Calculated properties

formula; space group; case; method; remark; result
Al(CH3CH(CH2)CH3)Cl2 adsorbed on Al-terminated D023-ZrAl3(110); -; -; rev-vdW-DF2; this method missed its lab check on binding energies; "harmonic free energy of adsorption at 10 Pa (200 °C) -0.70 eV; harmonic free energy of adsorption at 10 Pa (300 °C) -0.42 eV; harmonic free energy of adsorption at 10 Pa (400 °C) -0.14 eV"
N vacancy decorated with 2 F atoms in the interfacial region of Al2O3 on Al0.25Ga0.75N(0001); -; at a depth of 1.5 Å in Al0.25Ga0.75N, measured from interface 1 between its Ga face (0001) and Al2O3; HISS; "one site in one model; includes a wider rearrangement of the stack; not checked against measurements"; binding energy (positive if bound) relative to 2 free F atoms (charge 0 before and after) 9.49 eV
SiO2 on Si0.75Ge0.25(001) strained to Si; -; Si dangling bond (backed by two Si and one Ge, a model of the Pb1 centre) with added H near the interface, 1.0 Å into the Si0.75Ge0.25 from interface 1; hybrid DFT (HSE06); "one site in one model; shallow levels aren't counted; a lower structure may be missing"; stable charge across the gap of Si0.75Ge0.25 0.00 e
bare β-Ga2O3(010); -; ordered monolayer of the alcohol C8H18O (R-OH → RO* + H*, R = octyl, H* on a surface anion); r2SCAN+rVV10 on rev-vdW-DF2 geometries; "this kind of calculation missed its lab check; at one density or more, includes a rearrangement of the surface"; packing density with the lowest energy per molecule (out of 1.46, 2.91 and 4.37) 1.46 molecules/nm²
Pbcn-phase HfO2 supercell with substitutional doping of 6.25 Sc per 100 cations and 3.12 H per 100 anions; -; fully relaxed, single Hf30Sc2O62H2 SQS; HSE06 on r2SCAN+rVV10 geometries; not checked against measurements; calculated band gap (counting any defect levels) 6.34 eV
bare NiSi(010), in the setting Pnma, whose b is the shortest axis; -; "surface Ni atom (bonded to 5 Si, and to Sn of the adsorbate; level with the adsorbate-free surface's top heavy atom) beside intact adsorbed Sn(NMe2)4, coverage 0.44 per nm²"; PBEsol ΔSCF on r2SCAN+rVV10 geometries; "its lab check passed, but had no case like this; the thin slab distorts; the surface is metastable, as it has a lower form; at best metastable, as a reacted form is lower"; core-level Ni 2p3/2 binding-energy shift (relative to the substrate's own line) -0.80 eV
palladium at the Σ27 (115)[1-10] symmetric tilt boundary in face-centered cubic copper; -; site of lowest segregation energy, one solute atom per 1.00 nm²; DFT (r2SCAN); -; "shortest Pd-Cu distance from the solute 2.57 Å; Bader charge of the Pd solute -0.36 e; Voronoi volume of the Pd solute 13.1 Å³"
hafnium silicate; #141; lanthanum–silicon defect pair (La_Hf–Si_Hf), charge -2, spin 1/2, about C1 symmetry, nucleus: O with 1 Si at 1.63 Å and 1 Hf at 2.09 Å, 2.2 Å from the atom with the most spin; DD-PBE0 on HSE06 geometries; the sign means little, as η is near 1; quadrupole coupling eQVzz/h of ¹⁷O 3.19 MHz